We ran PBEsol's harmonic phonons on antifluorite Na₂Po and found that its band-gap ZPR (fixed lattice) is -67 meV and its fixed-cell bandgap shift ΔEg at T = 300 K is -173 meV.

We ran PBEsol's harmonic phonons on Be₂MgAs₂ in P3̄m1 and found that its band-gap ZPR (fixed lattice) is -48 meV and its fixed-cell bandgap shift ΔEg at T = 300 K is -57 meV.